SrMnIrP2 (strontium manganese iridium phosphide) (space group I-4m2) was studied in r²SCAN, where its Neel temperature equals 320 K and its energy span of the magnon dispersion equals 143 meV.
intermetallic Nb4FeBi2 (space group I4/mcm) was studied in r²SCAN, where its Neel temperature equals 293 K, its mean-field estimate of the ordering temperature equals 377 K, its θ_CW equals -11 K, its energy span of the magnon dispersion equals 109 meV, its maximum magnon propagation speed equals 29 km/s and its min. magnon speed equals 21 km/s.